First-principles data

Q: What does rev-vdW-DF2//r²SCAN+rVV10 give for the etch step (*Si)2(*SiCl)SnCl + HCl(g) → (*Si)2SnCl2 + *SiHCl (HCl breaking the Sn-Si dimer bond; Sn in place of the reacting Si atom) on Cl-Si(100) surface (2×1, 1 Cl on each dimer atom) (1.18 nm² cell) (remark: not checked against measurements)?
A: The adsorption energy before reaction (negative if bound) is -0.19 eV and the reaction energy (from the separated reactants to the product) is 0.13 eV.

Q: What does RPBE//r²SCAN+rVV10 give for the reaction O-Hf(NEtMe)3* + iPrOH → O-Hf(NEtMe)2(OiPr)* + HNEtMe (co-reactant's ligand exchange; following O-H* + Hf(NEtMe)4 → O-Hf(NEtMe)3* + HNEtMe; the grafted Hf is bonded to one O and one OH of the surface) on α-cristobalite SiO2(101) with 4.9 single silanols per nm² (1.63 nm² cell) (remark: not checked against measurements)?
A: The adsorption energy before reaction (negative if bound) is -0.16 eV, the reaction energy (from the separated reactants to the separated products) is -0.99 eV, the reaction energy (from the separated reactants to the separated products, at the best site found) is -0.96 eV, the reaction energy (from the separated reactants to the adsorbed products, before desorption) is -0.04 eV and the desorption energy of the gaseous product is -0.95 eV.